First-principles data

1. *CHOH → *COH + *H over Mo(111): optB88-vdW//rev-vdW-DF2 (remark: not checked against measurements) reaction energy relative to isolated adsorbed species, without coadsorbate interactions -0.45 eV
2. amorphous Ta2O5 film surface with an areal OH density of 4.7/nm², reaction [C4H9S]* + Ru(EtCp)2 → EtCp* + [C4H9S]Ru(EtCp) (Ru(EtCp)2 = bis(ethylcyclopentadienyl)ruthenium) at a full inhibitor layer of butanethiol (bound by BuSH + OH* → C4H9S* + H2O; 3.1 per nm²), less one molecule per cell,, 1.27 nm² surface unit cell: HSE06-D3(BJ)//r²SCAN+rVV10 (remark: not checked against measurements; one patch of a glass that a learned potential made; the slab has a lower form) ΔE_rxn (separated reactants → separated products) 1.49 eV
3. bare Ru(0001), reaction HfCp(NMe2)3 → C11H22HfN3* + H* (by C-H scission; HfCp(NMe2)3 = (cyclopentadienyl)tris(dimethylamido)hafnium) at a full inhibitor layer of methanesulfonic acid (bound by MeSO3H → CH3SO3* + ½ H2; 5.7 per nm²), 1.57 nm² cell: r²SCAN+rVV10 (remark: not checked against measurements; a product has no bond to the surface, and might desorb; includes a rearrangement of the surface; the inhibitors move aside, over an unknown barrier) adsorbed-product state energy with respect to the isolated reactants -0.33 eV
4. reaction TiI* → Ti* + I* on Si-terminated TiSi(210) (axes b < c < a): RPBE//rev-vdW-DF2 (remark: this method puts whole depositions too far uphill) reaction energy relative to isolated adsorbed species, without coadsorbate interactions 1.16 eV
5. dissociation of adsorbed PH3 into adsorbed PH2 and H on the Co/Si-terminated CoSi(100) surface: rev-vdW-DF2 (remark: not checked against measurements) reaction energy relative to isolated adsorbed species, without coadsorbate interactions 0.20 eV
6. CH3CH2CH2CH2* → CH3CH2CH2CH* + H* on the Si-terminated tetragonal WSi2(112) surface: optB88-vdW//rev-vdW-DF2 (remark: not checked against measurements) reaction energy relative to isolated adsorbed species, without coadsorbate interactions 0.43 eV
7. amorphous HfO2 with 6.7 OH per nm², reaction EtI → I* + C2H5* (EtI = iodoethane), 1.19 nm² cell: r²SCAN+rVV10 (remark: not checked against measurements; one patch of a glass that a learned potential made) adsorbed-product state energy with respect to the isolated reactants -1.41 eV
8. AlH(N(CH3)2)(ads) → AlH(ads) + N(CH3)2(ads) on IrAl(110) (Al/Ir-terminated): RPBE//rev-vdW-DF2 (remark: this method puts whole depositions too far uphill; a bond is so stretched that an adsorbate may be little more than its pieces) reaction energy relative to isolated adsorbed species, without coadsorbate interactions 1.36 eV
9. amorphous Al2O3 with 7.2 OH per nm², reaction [C4H9O3P]H* + MoOCl4 → [C4H9O3P]MoOCl3* + HCl at a full inhibitor layer of butylphosphonic acid (bound by BuPO3H2 + OH* → PC4H10O3* + H2O; 5.4 per nm²), 1.11 nm² cell: rev-vdW-DF2//r²SCAN+rVV10 (remark: not checked against measurements; a chelated product may be lower; one patch of a glass that a learned potential made; other bonds change too; the reference layer relaxed to a lower form; the slab has a lower form) ΔE_rxn (separated reactants → separated products) 0.91 eV
10. the reaction CHCHCCH* → CHCHC* + CH* on Al-terminated θ-CuAl2(001): r²SCAN+rVV10//rev-vdW-DF2 (remark: not checked against measurements) reaction energy relative to isolated adsorbed species, without coadsorbate interactions -0.36 eV
11. non-crystalline Si3N4 with 4.3 surface NH2 and 4.3 surface NH per square nanometer, reaction N-H* + Hf(NMe2)4 → N-Hf(NMe2)3* + HNMe2 (Hf(NMe2)4 = tetrakis(dimethylamido)hafnium) at a full inhibitor layer of 1,2,4-triazole (bound by triazole + NH2* → C2H2N3* + NH3; 3.4 per nm²), 1.16 nm² surface unit cell: ωB97M-V//r²SCAN+rVV10 (remark: not checked against measurements; its edge-sharing tetrahedra may be unusually reactive; one patch of a glass that a learned potential made; the slab has a lower form) adsorbed-product state energy with respect to the isolated reactants -0.35 eV, ΔE_rxn (separated reactants → separated products) -0.59 eV
12. *CH2CH(O)CHCH → *CH2CH(O)CHC + *H over Ir(111): r²SCAN+rVV10//rev-vdW-DF2 (remark: not checked against measurements) reaction energy relative to isolated adsorbed species, without coadsorbate interactions -0.44 eV
13. amorphous WO3 with 4.1 OH/nm² (model of the native oxide on W), reaction O-H* + MoCp2H2 → O-MoH2(C5H5)* + CpH (MoCp2H2 = bis(cyclopentadienyl)dihydridomolybdenum), 1.46 nm² surface unit cell: rev-vdW-DF2//r²SCAN+rVV10 (remark: not checked against measurements; one patch of a glass that a learned potential made) adsorbed-product state energy with respect to the isolated reactants -0.64 eV, ΔE_rxn (separated reactants → separated products) 0.58 eV, by-product desorption energy 1.22 eV
14. hydrogenated amorphous silicon-carbon alloy (a-SiC:H) with 42 at.% H (model composition Si40C44H60), reaction Si-Si + H2 → Si-H + H-Si of one molecule with one Si-Si bond, at one 2.4 Å bond picked as typical, with the attacked Si bonded to 3 C and 1 Si, and the leaving Si to 1 H, 1 C and 2 Si at angles of 106°, 107° and 115° to the bond: PBE0-D3(BJ) on r²SCAN+rVV10 geometries (remark: the same calculation in r2SCAN+rVV10 missed its lab check on reaction energies; the glass is a bond-switching model) reaction energy relative to the gas-phase molecule and the pristine glass (negative = exothermic) 0.77 eV
15. amorphous Al3O3N, reaction Al-O + H2O → Al-OH + H-O of one molecule with one Al-O bond, at one 1.85 Å bond picked for a low transition state, with the attacked Al bonded to 4 O and 1 N, and the leaving O to 3 Al at angles of 132° and 139° to the bond: r²SCAN on r²SCAN+rVV10 geometries (remark: the same calculation in r2SCAN+rVV10 missed its lab check on reaction energies; a learned potential made the glass; other bonds change too; the search is unsure in glasses with a metal) reaction energy relative to the gas-phase molecule and the pristine glass (negative = exothermic) -0.34 eV
16. CH3NH* → CH3* + NH* on hex. MoSi2(10-11) (Si-term.): rev-vdW-DF2 (remark: not checked against measurements) reaction energy relative to isolated adsorbed species, without coadsorbate interactions -0.33 eV